Calculated properties

KSrRhH₆ (110) surface (space group F4̄3m), 10.8 Å thick by mBEEF (remark: doubtful: it includes the strain energy of another functional's geometry) => specific surface energy 0.41 J/m2
WC-type TaN (112̄0) surface, 4.4 Å thick by DFT-r2SCAN => work function 4.28 eV; vs observed: TaN (phase not stated): work function = 4.3 eV (film, approximate, gate metal)
Zr₃NbCo₈ (space group R3m) by HSE12 (remark: doubtful: this method may have relaxed the cell to another structure than the given one) => D(E) averaged from about 0.4 eV below to about 0.4 eV above E_F 0.678 states/eV per atom
ZnGePAs (space group Cc) by MACE-MPA-0 (machine-learned potential) => ΔE_f -0.20 eV/atom